{"compound": "dissociation step *Ru(PF2)2(PF3)2 → *Ru(PF2)(PF3)2 + *PF2 on the (0001) facet of Ru", "method": "rev-vdW-DF2", "transition-state Ru–P bond length for the bond being broken [angstrom]": 3.36, "absolute value of the transition-state imaginary frequency, frozen slab [1/cm]": 26, "q_Bader(ads) at the TS [e]": -0.35, "zero-point energy correction to the forward activation energy [eV]": 0.00}